Simulation summary

r2SCAN meta-GGA run on monoclinic CdPbAsSb (space group #9) finished: mean distance between the lead site and the 4 closest atoms = 2.827 angstrom
r2SCAN+rVV10 run on monoclinic PbP (space group #12) finished: mean distance between the lead site and the 4 closest atoms = 3.202 angstrom
DFT (PBEsol) run on monoclinic Pb2Zn2Se3Te (space group #5) finished: mean distance between the lead site and the 4 closest atoms = 2.988 angstrom
HSE06 hybrid DFT run on monoclinic PbZn3Se2STe (space group #8) finished: mean distance between the lead site and the 4 closest atoms = 2.898 angstrom
DFT (PBEsol) run on monoclinic PbBiF5 (space group #15) finished: mean distance between the lead site and the 4 closest atoms = 2.366 angstrom
HSE06 hybrid DFT run on PbZn3TeSe3 (space group Pm) finished: mean distance between the lead site and the 4 closest atoms = 2.949 angstrom
DFT (PBEsol) run on monoclinic PbGe (space group #8) finished: mean distance between the lead site and the 4 closest atoms = 3.032 angstrom
r2SCAN meta-GGA run on monoclinic PbHgTeSe (space group #8) finished: mean distance between the lead site and the 4 closest atoms = 3.048 angstrom